Simulation summary

r²SCAN+rVV10 gives the reaction Al(CH3)3(g) + H* → Al(CH3)2* + CH4(g) (exchange with a surface group; the two bonds swap partners) at a surface Si atom on H-covered 4H-SiC(11-20) (1.07 nm² cell) a length of the new Al-Si bond in the product of 2.48 Å.